Simulation summary

Compound; Symmetry; Case; Method; Calculated bandgap energy [eV]
(110)-oriented HfTiNbSi6 surface; Imm2, no. 44; 9.1 Å film; PBEsol; 0.0
Y2IrGe; -; (010)-oriented film, about 8 Å thick (on the ordered crystal's own axes), with Rh for the outermost Ir; HSE06; 0.0